ωB97M-V//ωB97X-D3(BJ) gives the gas-phase dissociation V(NMe2)3⁻ → V(NMe2)2 + NMe2⁻ (remark: not checked against measurements) a ΔE_diss(0 K) of 3.22 eV.
BEEF-vdW on rev-vdW-DF2 geometries gives an ordered monolayer of the phosphonic acid C11H25O4P (R-PO(OH)2 → RPO3H* + H*, R = 11-hydroxyundecyl, H* on a surface anion) on bare (111)-oriented Cu₂O surface (3.23 molecules per square nanometre, with 1 in the computational cell) (remark: this kind of calculation missed its lab check; such changes were mostly too negative; a non-stoichiometric surface may be more stable; includes a rearrangement of the surface) a work function shift ΔΦ on coating (vacuum-level step, excluding band bending) of -0.71 eV.
transition-state theory on r2SCAN+rVV10 gives (2,4-dimethylpentadienyl)(ethylcyclopentadienyl)ruthenium adsorbed on a full inhibitor layer of aniline (bound by aniline → C6H6N* + ½ H2; 1.9 per nm²), less one molecule per cell, on Ru(0001) (clean surface) (1.57 nm² surface unit cell, gas-phase pressure of 10 Pa) (remark: not checked against measurements; with estimated vibrations) a common logarithm of the fraction of sites occupied by the intact molecule at equilibrium at 250 °C, disregarding reactions of 0.0.
optB88-vdW//r2SCAN+rVV10 predicts that the reaction Ru(PhEt)(Et-chd·H)* + H2 → Ru(Et-chd·H)(H2)* + PhEt (with further changes of bonds) on methylated amorphous SiO2 (a model of SiOCH), with 2.8 Si-CH3 and 1.4 OH per nm², carrying the product of O-H* + Ru(PhEt)(Et-chd) → O-Ru(PhEt)(Et-chd·H)* (surface cell area 1.45 nm²) (remark: not checked against measurements; a lower path may exist; a structure isn't fully relaxed; an unconfirmed saddle; one patch of a glass that a learned potential made; the saddle may be that of another motion; the slab may have a lower form) has an activation barrier relative to the adsorbed state of 1.21 eV and a transition-state energy relative to the separated reactants of 1.13 eV.
LAK with a full core hole on r2SCAN geometries predicts that an O atom (neighbours Ga at 1.82 Å (which has 4 O), Zn at 1.98 Å (5 O), In at 2.14 Å (4 O); 2.4 Å from the defect) at an O vacancy (charge 0; the missing O was bonded to 1 In and 2 Ga; nearest metals Ga at 1.6 Å, In at 1.7 Å, Ga at 2.5 Å, Zn at 3.0 Å and Ga at 3.5 Å) in amorphous InGaZnO₄ with a low mass density of 5.53 g cm⁻³ (broadened by 1 eV, energy scale aligned to the experimental peak of ZnO) (remark: such values missed their lab check; a learned potential made the glass) has a rising-edge energy at 0.25 Mb in the O K-edge absorption spectrum of 531.72 eV, an O K-edge absorption centroid position in the 528–548 eV window of 538.23 eV and an E_peak of the O K-edge absorption (single peak) of 535.0 eV.
RPBE//rev-vdW-DF2 predicts that Mo(HCl)(NH)Cl₃* dissociation to Mo(NH)Cl₃* + HCl* on β-Mo₂N(001) (Mo/N termination) (remark: this method puts whole depositions too far uphill; the program warned about an electronic state) has a reaction energy E_rxn, non-interacting separate adsorbates of 0.06 eV.
ωB97M-V/SMD//B3LYP-D4 gives Si–N bond cleavage by aqueous H₂F₃⁻ in the silicon nitride cluster model Si(NH₂)₂(OH)-NHSiH₃ (1 M etchant, 3 more waters treated explicitly, associative channel) (remark: this method missed its lab check; probably overstates the barrier, as another protonated group would leave first; ωB97M-V's Si-N barriers are far below those from measured etch rates) an overall free-energy barrier ΔG‡ (25 °C, largest climb from the reactants or any earlier minimum) of 45.5 kJ mol⁻¹ and a log10 of the per-bond transition state theory rate in s⁻¹ at 25 °C in 1 M etchant of 4.8.
LAK on r2SCAN geometries predicts that an O atom (bonded to 1 In, 1 Ga and 1 Zn at 1.81 to 2.25 Å) in amorphous oxide with a metal composition of In:Ga:Zn = 1:2:1 (pristine, quenched model 3) (remark: such values missed their lab check; a learned potential made the glass; the sign means little, as η is near 1) has a nuclear quadrupole coupling constant C_Q of ¹⁷O of -3.95 MHz.
scalar-relativistic r2SCAN predicts that a single gas-phase pair of neutral Ga and Pd atoms (lowest electronic state identified) has an ε_HOMO(R = 0.3 Å) of -1.54 eV, an ε_HOMO(R = 0.35 Å) of -5.81 eV, an ε_HOMO(R = 0.4 Å) of -6.21 eV, an ε_HOMO(R = 0.45 Å) of -5.27 eV, an ε_HOMO(R = 0.5 Å) of -4.94 eV and an ε_HOMO(R = 0.6 Å) of -3.68 eV.
LAK + Landauer transport gives the C11b MoSi2(110) / 2.8 C atoms per nm² / C11b MoSi2(110) junction (listed from the bottom up, close-packed rows parallel) (remark: the same calculation in r2SCAN missed its lab check on sharp joins of pure metals; an idealized interface; sensitive to the cell, as the crystal has few channels) a resistance-area product of 4.84 fΩ m², a mean reflection coefficient for electrons of 33.5 % and a Landauer–Büttiker conductance per unit area of 0.06926 ×10¹⁵ S/m².
DFT-r2SCAN predicts that a symmetric Σ11 (113)/[11̄0] tilt boundary in FCC Ir (remark: this method missed its lab check) has an excess energy of the grain boundary per unit area of 0.604 J/m2 and an excess volume per unit area of 0.13 Å.
HSE06-D3(BJ)//r2SCAN+rVV10 gives the reaction O-H* + HfCp2Cl2 → O-Hf(C5H5)2Cl* + HCl (HfCp2Cl2 = dichlorobis(cyclopentadienyl)hafnium) at a full inhibitor layer of bis(dimethylamino)dimethylsilane (bound by SiMe2(NMe2)2 + H* → SiC4H12N* + C2H7N; 1.7 per nm²), less one molecule per cell, on amorphous HfO2 with 6.7 OH per nm² (1.19 nm² cell) (remark: not checked against measurements; from a constrained structure, not a true saddle; one patch of a glass that a learned potential made) a transition-state energy relative to the separated reactants of -0.06 eV, an activation barrier relative to the adsorbed state of 1.55 eV and a transition-state destabilization by the inhibitor (positive if raised), inhibited minus uninhibited surface at their respective best sites of 0.74 eV.